First-principles data

Co3Mo (No. 187) was studied in hybrid DFT (HSE06) (remark: doubtful: it relaxed to a cell whose proportions differ from the given one's by over 8%), where its density of states within about 0.2 eV of the Fermi energy equals 0.493 states/eV per atom, its spin polarization near EF equals -13.99 % and its maximum spin magnetic moment on a single atom equals 2.257 Bohr magnetons.